Calculated properties

tetragonal Fe4RhPd4 in I4/mmm, tetragonal / DFT (r2SCAN) / average QTAIM charge of Fe 0.52 e / average QTAIM charge of Rh -0.29 e / average QTAIM charge of Pd -0.44 e
tetragonal SrAu2O4 in I41/a, tetragonal / DFT (r2SCAN) / ΔE(VB1–VB2) 0.00 eV